formula; symmetry; case; lab value; method; result
Cu2Ni3O5; C2/c, monoclinic; -; -; r²SCAN; "crystal density 6.82 g/cm3; atomization energy per atom 4.57 eV per atom"
monoclinic niobium ditelluride; -; spin polarisation off; NbTe2 (C2/m): density = 7.6 g/cm³; r²SCAN+rVV10; "crystal density 7.23 g/cm3; atomization energy per atom 4.47 eV per atom; D(EF) 0.36 per eV per atom"
gadolinium oxyfluoride; Cm, monoclinic; -; GdOF (phase not stated): density = 7.67 g/cm³; r²SCAN; "crystal density 5.36 g/cm3; signed distance to the hull of all other phases (positive above) 171 meV atom⁻¹; atomization energy per atom 6.52 eV per atom"
hexagonal GST; P-3m1, trigonal; -; density = 6.35 g/cm³ (trigonal, single crystal, X-ray density); r²SCAN+rVV10; "crystal density 6.34 g/cm3; atomization energy per atom 3.00 eV per atom"
NaBaP; P-62m, hexagonal; -; -; r²SCAN+rVV10; "crystal density 3.78 g/cm3; signed distance to the hull of all other phases (positive above) -76 meV atom⁻¹; atomization energy per atom 3.30 eV per atom"
Li5Sc2Cu5Al3; P3m1, trigonal; -; -; PBE; "crystal density 3.77 g/cm3; signed distance to the hull of all other phases (positive above) 17 meV atom⁻¹; atomization energy per atom 3.20 eV per atom; D(EF) 0.34 per eV per atom"
SbBO4; I4_1/amd, tetragonal; -; -; PBE; "crystal density 5.79 g/cm3; atomization energy per atom 5.15 eV per atom"
CrB3C; Pmn2_1, orthorhombic; -; -; r²SCAN; "crystal density 4.53 g/cm3; signed distance to the hull of all other phases (positive above) 322 meV atom⁻¹; atomization energy per atom 5.86 eV per atom; D(EF) 0.34 per eV per atom"
TaNbB2; I4_1md, tetragonal; -; -; PBE; "crystal density 10.75 g/cm3; signed distance to the hull of all other phases (positive above) 21 meV atom⁻¹; atomization energy per atom 7.70 eV per atom; D(EF) 0.26 per eV per atom"
UPd2Ge2; I4/mmm; -; -; r²SCAN+rVV10; "crystal density 10.85 g/cm3; signed distance to the hull of all other phases (positive above) -35 meV atom⁻¹; atomization energy per atom 5.19 eV per atom; D(EF) 0.67 per eV per atom"
Zn2MnPI3; Pmm2, orthorhombic; -; -; r²SCAN; "crystal density 4.63 g/cm3; signed distance to the hull of all other phases (positive above) 20 meV atom⁻¹; atomization energy per atom 2.51 eV per atom"
NaTl2MoF6; Fm-3m, cubic; -; density = 6.45 g/cm³ (elpasolite, powder); r²SCAN; "crystal density 6.70 g/cm3; signed distance to the hull of all other phases (positive above) -43 meV atom⁻¹; atomization energy per atom 4.09 eV per atom"
fluorite-type chromium dihydride; -; spin polarisation off; -; PBE; "crystal density 5.26 g/cm3; atomization energy per atom 2.81 eV per atom; D(EF) 0.69 per eV per atom"
calcium silicon nitride; I-42d, tetragonal; -; -; r²SCAN; "crystal density 3.33 g/cm3; signed distance to the hull of all other phases (positive above) -50 meV atom⁻¹; atomization energy per atom 5.51 eV per atom"
Na2Mn2P3O9N; P2_13, cubic; -; -; r²SCAN+rVV10; "crystal density 3.26 g/cm3; signed distance to the hull of all other phases (positive above) -3 meV atom⁻¹; atomization energy per atom 5.20 eV per atom"
CoReF6; R-3, rhombohedral; -; -; PBE; "crystal density 5.33 g/cm3; signed distance to the hull of all other phases (positive above) -5 meV atom⁻¹; atomization energy per atom 4.40 eV per atom"